Simulation summary

formula & symmetry & system & method & result \\
\hline
GaBN₂ & P6̄2m & - & HSE06@PBE & computed smallest direct gap 3.635 eV \\
ScSn₂TaO₆ & Pmm2 & lattice fixed to that of ScPb₂TaO₆ & GGA-PBE & lowest optical phonon at the zone centre (negative if imaginary) -152.4 cm⁻¹; mean electronic relative permittivity 6.384; long-wavelength refractive index (mean over directions) 2.527 \\